First-principles data

r2SCAN run on Zn₃CuTi₄ [P4/mmm, tetragonal] finished: real relative permittivity (n² − k²) at 633 nm = 0.88, imaginary part of the dielectric constant at a wavelength of 633 nm = 17